{"formula": "indium gallium oxide (amorphous, 1 In per 1 Ga)", "case": "In atom (bonded to 5 O at 2.04 to 2.24 Å), quenched structure 2, no defects", "xc": "LAK on r²SCAN geometries", "remark": "such values missed their lab check, which had only other elements; a learned potential made the glass", "quadrupole coupling constant C_Q of ¹¹⁵In [MHz]": -220}
{"formula": "bilayer-stepped 4H-SiC(000-1) surface covered with adsorbed hydrogen", "case": "band of the umbrella of SiH3 bonded to Si (one mode per cell) at the reacting site after the step SiH2(g) + H* → SiH3* (at a surface Si atom at a step's edge; with very narrow terraces), supercell cross-section 2.6 nm²", "xc": "GGA-PBEsol", "remark": "not checked against measurements; the product may have lower forms", "I_IR per cell (E ⊥ surface) [km/mol]": 41}
{"formula": "asymmetric 52.2° Σ75 CSL boundary (3 -4 0)/(2 -11 10) decorated with oxygen in RuAl (structure type CsCl)", "case": "lowest-energy structure located, 3.0 solutes per nm²", "xc": "r²SCAN", "d_min(O-Al) [Å]": 1.78, "average atoms-in-molecules (AIM) charge of the O solutes [e]": -1.60, "avg. Voronoi volume (O solutes) [Å3]": 10.8}
{"formula": "perovskite SrTiO3 with 3 Ba for Sr in 4 formula units", "case": "lowest arrangement found, (001) film clamped to the lattice of SrRuO3, space group P4mm, pseudocubic axes a ≤ b, single domain at 0 K and fixed strain", "xc": "r²SCAN+rVV10 with PBEsol's Born charges and ε∞", "remark": "this method missed its lab check; for one orientation of the dopants; the cell is polar, so this may be a frozen ferroelectric's response; omits the quantum motion that keeps real SrTiO3 non-polar", "avg. static dielectric constant κ": 158, "static relative permittivity along the film normal": 26.2, "a-axis static dielectric constant": 224, "b-axis static k value": 224, "static permittivity ε_c": 26.2}
{"formula": "single Mo adatom on Mo(110) with 25% of the surface-layer atoms replaced by Al", "xc": "r²SCAN+rVV10", "remark": "the added element's arrangement is assumed", "shortest adatom–Mo bond length at the global-minimum site [Å]": 2.39, "perpendicular height over the clean surface's highest atom, in the most favorable site [Å]": 1.61, "Bader charge at the most stable site [e]": -0.31, "magnitude of the adatom's Hirshfeld magnetic moment (spin only) at the lowest-energy site [μB]": 0.00}
{"formula": "CH3C(C)NH2 on Rh(111)", "xc": "RPBE//rev-vdW-DF2", "remark": "the same calculation in rev-vdW-DF2 missed its lab check", "formation energy E_f with respect to gaseous CH4, NH3 and H2 [eV]": 3.55}
{"formula": "N vacancy near the interface of Si3N4 on the polar faces of GaN", "case": "5.3 Å inside the a-Si3N4 layer, measured from interface 2 with the N-face (000-1) of GaN, site bonded to 3 Si atoms", "xc": "HSE", "remark": "one site in one model; the defect moves or rebonds away from this site", "total spin magnetic moment (q = +1) [μB]": 0.00, "closest Si–Si distance across the vacancy at charge +1 [Å]": 2.38}
{"formula": "neutral aqueous hydrolysis of Si(OH)3–OSi(OH)3 (a cluster mimicking SiO2) at the Si–O bond", "case": "model with 3 extra explicit waters, reacting associatively in pure water", "xc": "r²SCAN-D4/SMD//B3LYP-D4", "remark": "this method missed its lab check", "Gibbs free energy of activation ΔG‡ at 25 °C for the greatest climb from the reactants or any previously reached minimum [kJ mol⁻¹]": 75.2, "log10 of the Eyring rate constant per bond (s⁻¹) in pure water at 25 °C": -0.4}
{"formula": "amorphous phase of In-Ga-Zn-O with 2:2:1 cation stoichiometry", "case": "O atom (bonded to 2 In and 2 Zn; 2.51 Å from the defect) at interstitial H (charge -1; as a hydroxyl; nearest metals Ga at 2.4 Å, In at 2.4 Å, Zn at 2.5 Å, Zn at 2.7 Å and In at 3.1 Å)", "xc": "HSE06 on r²SCAN geometries", "remark": "such values missed their lab check; a learned potential made the glass; metals trap two of the electrons, and in HSE06 such forms are almost never as stable as charge +1; includes a lasting rearrangement of the glass", "oxygen-17 quadrupolar coupling C_Q [MHz]": 3.55}
{"formula": "a-InGaZnO4 (cooling rate 270 K/ps)", "case": "O atom (bonded to 2 Ga and 1 Zn; 3.47 Å from the defect) at an O vacancy (charge 0; the missing O was bonded to 2 In, 1 Ga and 1 Zn; nearest metals Ga at 1.6 Å, In at 1.9 Å, Zn at 2.0 Å, In at 2.3 Å and In at 3.6 Å)", "xc": "HSE06 on r²SCAN geometries", "remark": "such values missed their lab check; a learned potential made the glass", "oxygen-17 quadrupolar coupling C_Q [MHz]": 5.45}
{"formula": "clean ruthenium (0001) surface", "case": "reaction [C2H2N3]H* + Hf(NMe2)4 → [C2H2N3]Hf(NMe2)3* + HNMe2 (Hf(NMe2)4 = tetrakis(dimethylamido)hafnium) at a full inhibitor layer of 1,2,4-triazole (bound by triazole → C2H3N3*; 3.8 per nm²), less one molecule per cell,, simulation cell cross-section 1.57 nm²", "xc": "optB88-vdW//r²SCAN+rVV10", "remark": "not checked against measurements; the top may be a constrained point on the way into the layer", "E_TS relative to the separated reactants [eV]": -0.89}
{"formula": "bond scission of adsorbed WO2Cl that gives WOCl* and O* on tungsten (110)", "xc": "rev-vdW-DF2", "remark": "this method puts whole depositions too far uphill", "reaction energy with each species adsorbed separately [eV]": -0.89}
{"formula": "SiH2(NEt2)2 adsorbed on Si(100)-(2×1), with one F on each dimer atom", "case": "intact molecule, surface coverage 0.42 nm^-2", "xc": "RPBE-D3//r²SCAN+rVV10", "remark": "not checked against measurements", "adsorption energy E_ads (negative = exothermic) [eV]": -0.46}
{"formula": "gas-phase reaction Zn(NHMe)2 → ZnH(NHMe) + HN=CH2", "xc": "ωB97M(2)//PBE0-D3(BJ)", "remark": "not checked against measurements", "enthalpy of activation, ΔH‡, at T = 298 K for one step [kJ mol⁻¹]": 181.5}
{"formula": "gas-phase reaction Al(CH3CH(CH2)CH3)2(Me-amd) → Al(CH3CH(CH2)CH3)(Me-amd)(CH3) + CH3CHCH2", "case": "Me-amd: N,N'-dimethylacetamidinate", "xc": "CCSD(T)//PBE0-D3(BJ)", "remark": "the same calculation in ωB97M-V missed its lab check on main-group barriers", "ΔH‡ at 298 K for one step [kJ mol⁻¹]": 224.2}
{"formula": "5-layer stack of WS2 in AbA BcB CbC BcB AbA stacking", "case": "bottom-up stacking notation, uppercase anions", "xc": "r²SCAN+rVV10", "remark": "not checked against measurements", "⟨φ⟩_2 − ⟨φ⟩_1 (layer averages of the electrostatic potential at the atoms, numbered from the lowest layer) [mV]": -47.0, "interlayer electron transfer from layer 1 up to layer 2 [×10¹² cm⁻²]": 1.66, "⟨φ⟩_3 − ⟨φ⟩_2 (layer averages of the electrostatic potential at the atoms, numbered from the lowest layer) [mV]": -0.3, "interlayer electron transfer from layer 2 up to layer 3 [×10¹² cm⁻²]": -0.02, "⟨φ⟩_4 − ⟨φ⟩_3 (layer averages of the electrostatic potential at the atoms, numbered from the lowest layer) [mV]": 0.3, "interlayer electron transfer from layer 3 up to layer 4 [×10¹² cm⁻²]": 0.02}
{"formula": "gaseous ZnEt(tBu)", "case": "name: (tert-butyl)(ethyl)zinc", "xc": "binary-encounter-Bethe (BEB) theory on Hartree-Fock orbitals with an ωB97M-V threshold", "remark": "not checked against measurements", "electron-impact ionization rate constant (Maxwellian EEDF, T_e = 2 eV) [m³/s]": 5.8e-16, "electron-impact ionization rate constant (Maxwellian EEDF, T_e = 3 eV) [m³/s]": 4.1e-15, "electron-impact ionization rate constant (Maxwellian EEDF, T_e = 5 eV) [m³/s]": 2.5e-14, "electron-impact ionization rate constant (Maxwellian EEDF, T_e = 10 eV) [m³/s]": 1.3e-13}
{"formula": "clean copper (111) surface", "case": "full inhibitor layer of 3-hexyne (bound by hexyne → C6H9* + ½ H2), in-plane cell area 1.48 nm², areal density of 2.7 molecules/nm²", "xc": "r²SCAN+rVV10", "electronic work function (eWF) [eV]": 3.19}
{"formula": "diamond-cubic Ge", "sg": "No. 227", "case": "substitutional O (OGe), defect charge -1, 1 unpaired spin, O shifted off its lattice site, akin to an interstitial-vacancy complex, no phonon scattering by electrons or holes, 1E20 defects/cc", "xc": "r²SCAN + T-matrix and Boltzmann transport", "remark": "this method missed its lab check on dopants that give free carriers; leaves out scattering by the defect's spin or reorientation; rough, as an atom is too loosely held to be harmonic", "average phonon-defect scattering rate at 0.5 THz due to the mass difference only [ns⁻¹]": 0.0064, "average phonon-defect scattering rate at 1 THz due to the mass difference only [ns⁻¹]": 0.11, "average phonon-defect scattering rate at 1.5 THz due to the mass difference only [ns⁻¹]": 0.61, "average phonon-defect scattering rate at 2 THz due to the mass difference only [ns⁻¹]": 3.6, "average phonon-defect scattering rate at 3 THz due to the mass difference only [ns⁻¹]": 23, "average phonon-defect scattering rate at 4 THz due to the mass difference only [ns⁻¹]": 32}
{"formula": "B2 ScRu", "sg": "No. 221", "xc": "LAK", "remark": "not checked against measurements", "Fermi surface area (both spin channels included) [Å⁻²]": 45.6, "mean Fermi velocity v_F [×10⁵ m/s]": 7.83, "density of states at the Fermi level [states/(eV atom)]": 0.667}
{"formula": "amorphous Ga-Zn oxide (Ga:Zn = 1:5)", "case": "Ga atom (neighbours O at 1.80, 1.83 and 1.89 Å; nearest metal Ga at 2.67 Å; 1.67 Å from the defect) with the most spin in its sphere at an O vacancy (charge +1; the missing O was bonded to 2 Ga and 1 Zn; nearest metals Ga at 1.4 Å, Ga at 1.7 Å, Zn at 2.6 Å, Zn at 3.1 Å and Zn at 3.2 Å)", "xc": "HSE06 on r²SCAN geometries", "remark": "not checked against measurements; a learned potential made the glass; the structure isn't a minimum in HSE06; this method's Ga and In couplings were 30 to 70% too small in two measured radicals; the isotropic part lacks core polarization; this form is never the stable one in HSE06", "A_iso(⁶⁹Ga) [MHz]": 831, "principal ⁶⁹Ga hyperfine coupling constant of smallest magnitude [MHz]": 763, "principal value of A(⁶⁹Ga) with the second-largest magnitude [MHz]": 765, "largest-magnitude principal value of the ⁶⁹Ga hyperfine tensor [MHz]": 965}
{"formula": "TaNBr3* → TaBr3* + N* on ε-TaN(10-11) (N-terminated)", "xc": "RPBE//rev-vdW-DF2", "remark": "this method puts whole depositions too far uphill", "reaction energy with each species adsorbed separately [eV]": 1.14}
{"formula": "gas-phase ion-pair formation e⁻ + isoprene → CH3CCH2⁺ + C2H3⁻ + e⁻", "case": "parent molecule: 2-methyl-1,3-butadiene", "xc": "CCSD(T)//ωB97X-D3(BJ)", "remark": "not checked against measurements", "0 K thermochemical limit for the reaction [eV]": 11.70}
{"formula": "amorphous phase of In-Ga-Zn-O with 1:3:2 cation stoichiometry", "case": "Ga atom (neighbours O at 1.83, 1.89 and 1.92 Å; H at 1.60 Å; nearest metal Zn at 2.81 Å; 1.6 Å from the defect) at an O vacancy holding two H (charge 0; as two H on metals; the missing O was bonded to 1 Ga and 3 Zn; nearest metals Ga at 1.8 Å, Zn at 2.0 Å, Zn at 2.2 Å, Zn at 2.2 Å and Ga at 3.0 Å)", "xc": "LAK ΔSCF on r²SCAN geometries", "remark": "not checked against measurements; a learned potential made the glass", "ΔE_B(Ga 2p) with respect to the pristine-film Ga average [eV]": 0.29}